Within DFT (r2SCAN), a neutral vacant copper site in AlCuIrTi (No. 216) (32-atom cell) is found to have a density of states within about 0.4 eV of the Fermi level of 0.651 states/eV per atom.

Within optPBE-vdW, LuCa$_2$SbO$_6$ (No. 148) is found to have a mean electron mass of 0.42 electron masses.

A tin-on-silicon substitution in Cd$_2$Si$_2$P$_3$As (No. 5) (25% Sn) was studied in hybrid DFT (HSE06), where its calculated widest gap near the Fermi level equals 1.881 eV and its calculated gap between filled and empty levels equals 1.881 eV.

Within DFT (r2SCAN), the (110) surface of SiGe (Fmmm) (12.7 Å film, hydrogen-capped) is found to have an ionization potential of 4.53 eV.

Within DFT-PBEsol, Pb$_2$LuSbO$_6$ (No. 12) is found to have a calculated widest gap near the Fermi level of 2.280 eV and a calculated gap between filled and empty levels of 2.280 eV.

Within DFT (r2SCAN), Pd$_2$Co$_5$Fe$_3$ (No. 156) is found to have a lattice constant a of 2.605 Å and a lattice constant c of 20.67 Å.

A neutral hydrogen interstitial defect in PtSeTe (No. 12) (36-atom cell) was studied in DFT (r2SCAN), where its density of states within about 0.4 eV of the Fermi level equals 0.322 states/eV per atom.

At$_2$Br (No. 5) was studied in r²SCAN+D3(BJ), where its mean spacing of the layers equals 3.765 Å.

A zinc-on-silver substitution (8-fold site) in CuAg$_3$La$_4$ (No. 123) (1 in 12) was studied in DFT-PBEsol, where its density of states within about 0.4 eV of the Fermi level equals 1.058 states/eV per atom.

Within hybrid DFT (HSE06), the (101) surface of CuAg$_4$Mg$_5$ (No. 123) (12.6 Å film) (remark: doubtful: it includes the strain energy of another functional's geometry) is found to have a surface energy of 1.06 J/m².

Within vdW-DF3-opt2, the (110) surface of NbGaO$_4$ (No. 109) (7.0 Å film) is found to have an electron affinity of 5.02 eV.

Within hybrid DFT (HSE06), the (101) surface of Ga$_3$Zr$_5$ (No. 140) (7.2 Å film) is found to have a density of states within about 0.2 eV of the Fermi level of 0.849 states/eV per atom.